We ran ωB97M-V//ωB97X-D3(BJ) on gaseous MnF4⁺ (cation of: manganese tetrafluoride) and found that its lowest-energy spin multiplicity is 3.

When gaseous WBr4 (N₂ bath gas at 100 Pa, reactant at 10 Pa) is calculated with unimolecular rate theory on CCSD(T)//PBE0-D3(BJ) (remark: the same calculation in ωB97M-V missed its lab check on main-group rates), the lg(k_upper / s⁻¹) at 100 °C, one-step unimolecular decomposition, sum over channels is -26.1, the lg(k_upper / s⁻¹) at 200 °C, one-step unimolecular decomposition, sum over channels is -17.4, the lg(k_upper / s⁻¹) at 300 °C, one-step unimolecular decomposition, sum over channels is -11.9, the lg(k_upper / s⁻¹) at 400 °C, one-step unimolecular decomposition, sum over channels is -8.2 and the temperature at which the upper bound on the total single-step unimolecular decomposition rate constant reaches 0.01 s⁻¹ is 700 °C.

When Si on Al's site next to interstitial H in α-Al2O3 (R-3c) (charge -1, C3 symmetry, local vibrational mode: the highest of 2, mainly a stretch of Si-H) is calculated with DFT-r2SCAN (remark: rough, as the stretch pulls hard on its neighbours), the harmonic frequency is 2833 cm-1 and the harmonic vibrational frequency of the deuterated defect (H → D) is 2026 cm-1.

When a missing Nb atom in NbSi₂ (niobium silicide) (#180) is calculated with RPBE + dilute-defect thermodynamics (remark: not checked against measurements), the low-T effective defect formation energy, E_f^eff, for the on-stoichiometry crystal is 2.19 eV.

When Si(100)-(2×1) with one OH and one H on each dimer (OH all on the same side of the row) and adsorbed CH₃F (molecularly adsorbed at 0.85 per nm²) is calculated with r2SCAN+rVV10, the shortest O-H···F hydrogen bond length, from surface H to acceptor F is 1.79 Å, the largest adsorption-induced change in C-F bond length is 0.019 Å and the largest adsorption-induced change in C-H bond length is -0.004 Å.

We ran DFT-r2SCAN on an O atom (bonded to 3 Ga; 3.00 Å from the defect) at interstitial H (charge +1; as a hydroxyl; nearest metals Ga at 2.4 Å, Zn at 2.5 Å, Ga at 2.7 Å, Ga at 2.8 Å and Zn at 2.8 Å) in amorphous gallium-zinc oxide (2:1 Ga:Zn) (remark: such values missed their lab check; a learned potential made the glass) and found that its NQCC C_Q for ¹⁷O is 5.66 MHz and its EFG tensor asymmetry is 0.05.

When a single gas-phase pair of neutral Pt and Pb atoms (pair potential normalized to the Coulomb repulsion of the bare nuclei, lowest electronic state obtained) is calculated with scalar-relativistic r2SCAN (remark: not checked against measurements), the Coulomb screening function at an internuclear distance of 0.45 Å is 0.0405, the Coulomb screening function at an internuclear distance of 0.5 Å is 0.0313, the Coulomb screening function at an internuclear distance of 0.6 Å is 0.0198, the Coulomb screening function at an internuclear distance of 0.7 Å is 0.0130, the Coulomb screening function at an internuclear distance of 0.8 Å is 0.00878 and the Coulomb screening function at an internuclear distance of 0.9 Å is 0.00602.

When the gas-phase reaction SiBr4 + H2O → SiBr3(OH) + HBr is calculated with ωB97M-V//PBE0-D3(BJ), the ΔrH(298 K) is -23.7 kJ mol⁻¹, the Gibbs free energy of reaction at 298 K and 1 bar is -30 kJ mol⁻¹, the Gibbs free energy of reaction at 500 K and 1 bar is -35 kJ mol⁻¹ and the Gibbs free energy of reaction at 700 K and 1 bar is -40 kJ mol⁻¹.

When a Bi atom (bonded to 3 C) of gaseous triphenylbismuth (BiPh3) (molecule in isolation) is calculated with RPBE ΔSCF on r2SCAN+rVV10 geometries (remark: its lab check passed, but lacked some of these elements; its calibration, in a metal, may not carry over), the Bi 4f7/2 binding energy (referenced to the vacuum level, calibrated to one measured line) is 163.06 eV.

When gaseous AlH3(OH2)⁻ (doublet, in loosely held pieces, anion of: aquatrihydridoaluminium) is calculated with ωB97X-D3(BJ) (remark: the ion is at best metastable), the zero-point energy correction is 1.133 eV, the minimum harmonic frequency ω_min is 96 cm-1 and the largest harmonic wavenumber is 3789 cm-1.

When a free-standing (100) film of 4 cation layers cut from anatase (I41/amd) TiO2 (bare) is calculated with r2SCAN+rVV10 (remark: not checked against measurements), the surface formation energy (mean of both faces) is 0.90 J m⁻² and the absolute electrostatic potential energy difference between the vacuum regions on either side of the slab is 0.00 eV.

When the gas-phase dissociative ionization e⁻ + Si(iPr)Cl3 → SiCl3 + iPr⁺ + 2 e⁻ is calculated with CCSD(T)//ωB97X-D3(BJ) (remark: not checked against measurements), the thermodynamic threshold energy at 0 K is 11.21 eV.